Calculated properties

r²SCAN molecular dynamics gives one impact of a neutral 25 eV Ar atom on hydroxylated monoclinic HfO2(-111), with 2.3 terminal OH and 2.3 bridging OH per nm², after adding 3.1 HF per nm² (incident along the normal, aimed at a point 0.1 Å from the highest Hf atom, on a line that passes 0.69 Å from F 0.3 Å above the top and 0.10 Å from Hf 1.6 Å below the top, slab at 0 K) (remark: the total energy wasn't well conserved; one trajectory, not a mean) a kinetic energy of the atoms that stay (at the run's end, after 259 fs) of 6.49 eV, a gain in potential energy (at the run's end, after 259 fs) of 10.01 eV and an energy carried off by the damping that stands for the surrounding solid (at the run's end, after 259 fs) of 3.19 eV.